First-principles data

Task: estimate the rev-vdW-DF2 result for Ir3 Mn1 O8 (space group R-3m, rhombohedral) (+2% uniaxial strain along [11-20], other dimensions held).
Answer: mean distance to the nearest neighbour 1.986 Å, shortest distance from Ir to its first shell of neighbours 2.006 Å and longest distance from Ir to its first shell of neighbours 2.036 Å

Q: What does r2SCAN+D3(BJ) give for C6 N4 (space group P21/c, monoclinic) (+1.6% biaxial strain in the (010) plane, other dimensions held)?
A: The mean distance to the nearest neighbour is 1.201 Å, the shortest distance from C to its first shell of neighbours is 1.159 Å and the longest distance from C to its first shell of neighbours is 1.418 Å.

Q: What does GGA-PBEsol give for Ag2 Ge1 Hg1 O1 S1 Te2 (space group P1, triclinic) (+1% biaxial strain in the (001) plane, other dimensions held)?
A: The mean distance to the nearest neighbour is 2.303 Å, the shortest distance from Ag to its first shell of neighbours is 2.447 Å and the longest distance from Ag to its first shell of neighbours is 2.992 Å.

Task: estimate the r²SCAN result for Pb4Cd2Te5Se (space group C2/m) (-3% biaxial strain in the (001) plane, other dimensions held).
Answer: mean distance to the nearest neighbour 2.987 Å, shortest distance from Pb to its first shell of neighbours 2.988 Å and longest distance from Pb to its first shell of neighbours 3.257 Å

Q: What does r²SCAN give for Ag1 La1 Pb1 Se3 (space group P21/m, monoclinic) (on the lattice of BaLaAgSe3)?
A: The mean distance to the nearest neighbour is 2.886 Å and the mean distance from the Pb site to its 10 nearest neighbours is 3.575 Å.

Task: estimate the HSE result for α-cristobalite SiO2 (+3% shear strain between [001] and [110]).
Answer: mean distance to the nearest neighbour 1.607 Å, shortest distance from Si to its first shell of neighbours 1.605 Å and longest distance from Si to its first shell of neighbours 1.614 Å

Task: estimate the r²SCAN result for RhPt5 (space group Cmmm) (on the lattice of RhRu5).
Answer: mean distance to the nearest neighbour 2.663 Å and mean distance from the Pt site to its 12 nearest neighbours 2.679 Å

Task: estimate the GGA-PBEsol result for Al2 Co1 Cu1 Pt2 Ti2 (space group P-4m2, tetragonal) (+4.5% shear strain between [001] and [100]) (remark: not the ground state).
Answer: mean distance to the nearest neighbour 2.553 Å, shortest distance from Pt to its first shell of neighbours 2.566 Å and longest distance from Pt to its first shell of neighbours 2.688 Å